Computed values

| compound | space group | method | result |
|---|---|---|---|
| Pd₂Mg | C2/m | r2SCAN meta-GGA | nearest neighbours (Mg–Pd) 2.68 Å; nearest neighbours (Pd–Pd) 2.73 Å |
| VMn₃O₈ | Cmc2₁ | r2SCAN+U | nearest neighbours (V–O) 1.87 Å; nearest neighbours (Mn–O) 1.89 Å |
| Nb₃Ti₃Ge₂ | R32 | r2SCAN meta-GGA | nearest neighbours (Ti–Nb) 2.55 Å; nearest neighbours (Ti–Ge) 2.83 Å |
| Mg₂Cs₃GeBr₉ | P3̄m1 | r2SCAN+rVV10 | nearest neighbours (Mg–Br) 2.67 Å; nearest neighbours (Ge–Br) 2.77 Å; nearest neighbours (Cs–Br) 3.81 Å |
| Zn₅Rb₂P₄ | Cmcm | r2SCAN meta-GGA | nearest neighbours (Zn–P) 2.40 Å; nearest neighbours (Rb–P) 3.33 Å |
| ordered YIn₀.₅Ga₁.₅ | Fmmm | r2SCAN meta-GGA | nearest neighbours (Ga–Ga) 2.40 Å; nearest neighbours (In–Ga) 2.56 Å; nearest neighbours (Y–Ga) 3.17 Å; nearest neighbours (Y–In) 3.25 Å |
| LaY3B24 | P4/mmm | r2SCAN meta-GGA | nearest neighbours (B–B) 1.63 Å; nearest neighbours (Y–B) 2.96 Å; nearest neighbours (La–B) 3.02 Å |
| Ba₂GeIr₃O₁₂ | R3̄m | r2SCAN meta-GGA | nearest neighbours (Ge–O) 1.86 Å; nearest neighbours (Ir–O) 1.90 Å; nearest neighbours (Ba–O) 2.84 Å |